First-principles data

Compound, Case, Method, Remark, Result
Ga2O3 (amorphous), "Ga atom (bonded to 6 O at 1.88 to 2.04 Å), pristine, quenched model 4", r2SCAN with semicore states, such values missed their lab check; a learned potential made the glass, quadrupole interaction constant C_Q of the ⁷¹Ga nucleus -14.1 MHz
clean anatase-TiO2(101) slab, "Cl atom (bonded to Ti of the surface) of the adsorbed product of the step MoO2Cl2 → MoO2Cl* + Cl*, coverage = 0.86/nm2", PBEsol ΔSCF on r2SCAN+rVV10 geometries, "its lab check passed, but had no case like this; the product may have lower forms", "Cl 2p3/2 BE (vs. E_vac of the adsorbate-free surface, one-point calibration to experiment) 203.19 eV"
reaction Al(C2H5)2(Cp)* → Al(C2H5)2* + (Cp)* on Al-terminated Al3Ti(110), -, r2SCAN+rVV10//rev-vdW-DF2, "the same calculation in rev-vdW-DF2 missed its lab check; the barrier may be far too high, as the path may not begin at the reactant's lowest pose; DFT didn't follow the whole path", E_a from the adsorbed reactant 0.67 eV; energy of the activated complex relative to the reactant in the gas phase -0.45 eV
the aqueous cleavage of the Ge-O bond of GeCl3-OGeH3 (a cluster model of GeO2) by H2O2 (keeping its O-O bond), "3 further explicit waters, etchant at 1 mol/L, associative path", r2SCAN-D4/SMD//B3LYP-D4, this method missed its lab check, "free energy of the pre-reaction complex with respect to the isolated reactants at 25 °C 29.2 kJ/mol; relative Gibbs energy of TS1 (Ge-O formation, 25 °C, separated reactants taken as zero) 45.9 kJ/mol; G_rel of the 1st intermediate (adduct, T = 25 °C, referenced to separated reactants) 24.3 kJ/mol; Gibbs free energy change from the isolated reactants to the second transition state (hydrogen transfer) at 25 °C 33.5 kJ/mol; ΔG of the second intermediate vs. separated reactants (adduct, 25 °C) 30.9 kJ/mol; free energy of the H-transfer transition state TS3 relative to the isolated reactants at 25 °C 32.7 kJ/mol"
the reaction cyclo[CH2CH2CH2CHCH2CH2CHCH]* → cod* + H* on Cu(111), "cod: 1,5-cyclooctadiene", RPBE//rev-vdW-DF2, -, E_a from the adsorbed reactant 0.38 eV
gaseous Te(vinyl)2, name: divinyltellurium, ωB97X-D3(BJ), -, Hirshfeld charge on Te 0.14 e; least positive Hirshfeld charge on one vinyl ligand -0.09 e; most positive Hirshfeld charge on one vinyl ligand -0.06 e
Ru(0001)-(2×2) with 0.25 ML of O in hcp sites, "O atom (bonded to C, and to Ru of the surface) of intact adsorbed CF3COOH, coverage = 0.99/nm2", r2SCAN ΔSCF on r2SCAN+rVV10 geometries, not checked against measurements, "O 1s binding energy shift relative to O bonded to C in gas-phase CF3COOH (work function of the adsorbate-free surface added) -1.91 eV; initial-state component of the O 1s binding energy shift with respect to O bound to C in gaseous CF3COOH, vacuum-referenced by adding the adsorbate-free surface's work function 1.25 eV; core-hole screening part of the O 1s CLS relative to O bonded to C in an isolated CF3COOH molecule, with the pre-adsorption surface work function added to the binding energy -3.16 eV"
"Ge(100)-(2×1), with one H on each dimer atom", -, r2SCAN+rVV10, "a thin slab's edges, which may be those of its other face", E_VBM − E_vac -4.90 eV; CBM energy relative to vacuum -3.60 eV
adsorbed Si atom on Si/Zr-terminated ZrSi(001) (CrB structure), without surface reconstruction, r²SCAN, not checked against measurements; this ideal face wouldn't be stable in equilibrium, "hop-rate prefactor across [100] (Vineyard, harmonic approximation) 17 THz; unstable-mode frequency at the saddle point, across [100] (magnitude) 4.0 THz"
monoclinic P21/c phase of ZrO2 with 12.5% of its cations replaced by Ge plane by plane in adjacent cation planes normal to a of the polar phase, "supercell of Zr28Ge4O64, σ_ij = 0 for all components", LDA, not checked against measurements, "energy difference from the polar Pca2_1 phase, E − E(Pca2_1) -22.1 meV per formula unit"
Mo(cyclo[C(CH2CH2)CHCHCHCH]) adsorbed at the (110) face of Mo, -, RPBE//rev-vdW-DF2, the same calculation in rev-vdW-DF2 missed its lab check, "formation energy with Mo(s), CH4(g) and H2(g) as reference states 8.68 eV"
dissociation of adsorbed CO2 into adsorbed CO and O on the N/Ti-terminated TiN(100) surface, -, RPBE//rev-vdW-DF2, -, E_a from the adsorbed reactant 0.30 eV; energy of the activated complex relative to the reactant in the gas phase 0.26 eV